First-principles data

Formula	Symmetry	Case	Functional	Remark	Result
baddeleyite-type HfO2	-	Nb atom occupying a Hf lattice site paired with a Sr atom occupying a Hf lattice site, most favourable atomic arrangement for each defect charge	DD-r2SCAN	the supercell may bias an open shell's anisotropy; not checked against measurements	dE_f/dε_∥ ((001) biaxial strain, tension positive, charge state -2, EF = E_VBM) -302 meV/%; strain sensitivity of the charged-state formation energy at the VBM, q = -2, uniaxial tensile stress along [100], signed per unit tensile strain -164 meV/%
ZnCl2(s)	Pna21	etch reaction ZnCl2(s) + HI(g) → ZnClI(g) + HCl(g)	HSE06-D3(BJ)//r2SCAN+rVV10	only r2SCAN+rVV10 has a lab check's verdict	energy of the overall reaction per atom removed 1.32 eV